First-principles data

Q: What does r²SCAN+rVV10 give for the band of the Si-O stretch of O bonded to Mo and Si (mixed with the Mo-O stretch of O bonded to Mo and Si; one mode per cell) at the reacting site after the step O-MoOCl3* + NH3 → O-MoOCl2(NH2)* + HCl (earlier: MoOCl4 binds at O-H and loses Cl as HCl) on low-cristobalite SiO$_2$(101) (single-silanol coverage: 4.9 nm⁻²) (simulation cell of 1.6 nm²) (remark: not checked against measurements; the product may have lower forms)?
A: The out-of-plane IR intensity per cell is 730 km/mol.